[RPBE] isolated Pd adatom on TiN(111) with O adsorbed at full coverage on the would-be N sites of the next layer (remark: the same calculation in r2SCAN+rVV10 missed its lab check on barriers; an idealized termination): hopping diffusion barrier in the easiest direction = 0.106 eV
[RPBE] single aluminum adatom on silver (111) subjected to 1.5% in-plane biaxial compression (remark: not checked against measurements): hopping diffusion barrier in the easiest direction = 0.048 eV
[r²SCAN+rVV10] lone Cr ad-atom on Ta(100) (remark: this method missed its lab check on barriers; functionals disagree on its spin): hopping diffusion barrier in the easiest direction = 1.005 eV